DFT results

Compound, Space group, Case, Method, Remark, Result
nowackiite (Cu₆Zn₃As₄S₁₂), -, -, DFT (r2SCAN), -, hole Fröhlich polaron binding energy 12 meV; electron polaron binding energy (Fröhlich model) 12 meV
Nb₃AsTe₃, #176, -, PBEsol + SOC, -, Tc with μ* = 0.10 0.00 K; Tc with μ* = 0.16 0.00 K
Ba₃Nb₂VO₉, #164, -, r2SCAN+U, -, rms atomic displacement of barium per Cartesian direction at 298 K 0.075 angstrom; rms atomic displacement of niobium per Cartesian direction at 298 K 0.054 angstrom; rms atomic displacement of vanadium per Cartesian direction at 298 K 0.057 angstrom; rms atomic displacement of oxygen per Cartesian direction at 298 K 0.079 angstrom
ordered BeGeAs₁.₅P₀.₅, #5, -, DFT (r2SCAN), signs depend on the cell's orientation, electro-optical coefficient r61 1.01 pm/V; electro-optical coefficient r12 0.99 pm/V; electro-optical coefficient r41 -0.97 pm/V; electro-optical coefficient r63 -0.84 pm/V; electro-optical coefficient r43 -0.84 pm/V; electro-optical coefficient r52 -0.84 pm/V
Sr2ZnWO6, P21/c, electrons, HSE06 + SOC, -, 300 K Seebeck coefficient when doped to 1e+18 carriers per cubic centimeter -681 uV/K; 300 K Seebeck coefficient when doped to 1e+19 carriers per cubic centimeter -483 uV/K; 300 K Seebeck coefficient when doped to 1e+20 carriers per cubic centimeter -295 uV/K; 300 K Seebeck coefficient when doped to 1e+21 carriers per cubic centimeter -141 uV/K
BaCaMgAsP, #36, p-type carriers, HSE06 + SOC, -, 600 K Seebeck coefficient when doped to 1e+18 carriers per cubic centimeter 541 uV/K; 600 K Seebeck coefficient when doped to 1e+19 carriers per cubic centimeter 346 uV/K; 600 K Seebeck coefficient when doped to 1e+20 carriers per cubic centimeter 170 uV/K; 600 K Seebeck coefficient when doped to 1e+21 carriers per cubic centimeter 56 uV/K
AgAlTeS, I212121, -, r2SCAN and r2SCAN+rVV10, -, n (E ∥ a) 2.526; n (E ∥ b) 2.599; refractive index for polarisation parallel to the c-axis 2.541
CuMg₂GaSe₄, #121, -, DFT (r2SCAN), -, rms deviation of magnesium atoms from their equilibrium positions along one axis at 0 K 6.0 pm; rms deviation of magnesium atoms from their equilibrium positions along one axis at 300 K 11.7 pm; rms deviation of copper atoms from their equilibrium positions along one axis at 0 K 5.6 pm; rms deviation of copper atoms from their equilibrium positions along one axis at 300 K 14.1 pm; rms deviation of gallium atoms from their equilibrium positions along one axis at 0 K 4.4 pm; rms deviation of gallium atoms from their equilibrium positions along one axis at 300 K 10.4 pm
Ba₂MnSe₃, #62, -, r2SCAN+rVV10, -, rms atomic displacement of barium per Cartesian direction at 0 K 0.040 angstrom; rms atomic displacement of manganese per Cartesian direction at 0 K 0.048 angstrom; rms atomic displacement of selenium per Cartesian direction at 0 K 0.045 angstrom
GaPO2S2, C2, -, DFT (r2SCAN), signs depend on the cell's orientation, electro-optical coefficient r52 0.74 pm/V; electro-optical coefficient r63 0.32 pm/V
AgCuVO₄, #62, -, DFT (r2SCAN), -, vibrational Helmholtz free energy at 50 K 61 meV per atom; vibrational Helmholtz free energy at 100 K 59 meV per atom; vibrational Helmholtz free energy at 200 K 46 meV per atom; vibrational Helmholtz free energy at 298 K 25 meV per atom; vibrational Helmholtz free energy at 600 K -76 meV per atom; vibrational Helmholtz free energy at 1000 K -266 meV per atom
ordered CuAlTe₁.₅Se₀.₅, #5, -, r2SCAN + SOC, -, "electrical conductivity per relaxation time σ/τ of the undoped material in its most conductive direction at 900 K 0.0010 ×10¹⁸ per Ω m s; σ/τ (no doping, second principal direction, T = 900 K) 0.0010 ×10¹⁸ per Ω m s; smallest eigenvalue of the σ/τ tensor at zero doping and 900 K 0.00090 ×10¹⁸ per Ω m s"